{"compound": "baddeleyite-type TaON", "system": "Co in an interstitial position", "method": "r2SCAN, against HSE06's band edges", "defect's donor level, below the conduction-band bottom [eV]": 0.79, "defect's acceptor level, above the valence-band top [eV]": 2.96, "defect's deepest level, from the nearer band edge [eV]": 1.56}
{"compound": "Li2BaSnS4", "space_group": "I-42m", "system": "H in an interstitial position", "method": "r2SCAN, against HSE06's band edges", "defect's donor level, below the conduction-band bottom [eV]": 1.33, "defect's deepest level, from the nearer band edge [eV]": 1.33, "defect's acceptor level, above the valence-band top [eV]": 2.25, "formation energy of interstitial H⁺ at the valence-band top [eV]": -0.12}